Simulation summary

When In3GaP2Sb2 (space group Pm) is calculated with HISS, the electronic density of states near the Fermi level (within about 0.4 eV) is 0.036 states/eV per atom.
We ran HISS on the (001) surface of Zn2WO4 (space group C2/c) (6.5 Å film) (remark: doubtful: the cells may differ in a second way, such as a distortion that only some of them made, so their differences needn't come from the stated change) and found that its valence band maximum below the vacuum level is 5.62 eV.
We ran DFT (PBEsol) on AuSr6Ba2(111) surface (space group Fm-3m) (14.1-Å-thick slab) and found that its surface energy is 0.35 J m-2.
When the neutral Zr vacancy in Zr6BI12 (space group R-3) (38-atom supercell) is calculated with DFT (PBEsol), the electronic density of states near the Fermi level (within about 0.4 eV) is 0.202 states/eV per atom.